- GaAlBi2 (Pmm2), -1.5% biaxial strain in the (001) plane: BEEF-vdW (remark: doubtful) ΔE vs. the undeformed cell 2.805 meV atom⁻¹
- Al5GaP6 (No. 157), +1% uniaxial strain along [11-20], other dimensions held: GFN1-xTB (tight binding) ΔE vs. the undeformed cell 0.817 meV atom⁻¹, axial stress under uniaxial loading (tensile positive) 1.161 GPa
- ZrSc2Cd (No. 123), +1.5% biaxial strain in the (001) plane: PBEsol (remark: doubtful) ΔE vs. the undeformed cell 1.910 meV atom⁻¹
- PtCo3Al4 (P4/mmm), -0.75% uniaxial strain along [110]: PET-MAD-S 1.6 (machine-learned potential) ΔE vs. the undeformed cell 0.401 meV atom⁻¹, axial stress under uniaxial loading (tensile positive) -1.466 GPa
- GeBi2Se4 (No. 166), +0.8% biaxial strain in the (0001) plane: PET-OMat-S (machine-learned potential) ΔE vs. the undeformed cell 0.616 meV atom⁻¹, mean in-plane stress σ∥ (positive = tensile) 0.452 GPa
- Sn8PdAgNi4 (No. 12), -3% biaxial strain in the (001) plane: r²SCAN+rVV10 (remark: doubtful) ΔE vs. the undeformed cell 20.25 meV atom⁻¹
- BiTiBaNaO6 (No. 216), -1% biaxial strain in the (001) plane: SevenNet-0+D3(BJ) (machine-learned potential) ΔE vs. the undeformed cell 2.598 meV atom⁻¹, mean in-plane stress σ∥ (positive = tensile) -3.121 GPa
- NiIr8 (No. 139), +1% biaxial strain in the (110) plane: GFN1-xTB (tight binding) ΔE vs. the undeformed cell 2.159 meV atom⁻¹, mean in-plane stress σ∥ (positive = tensile) 2.109 GPa